Simulation summary

According to HISS, NbTaS4 (I41md) (remark: doubtful: the cell and its end members may not have kept one structure) has an energy of mixing from NbS2 and TaS2 in the P42/mnm structure of -34.50 meV/atom.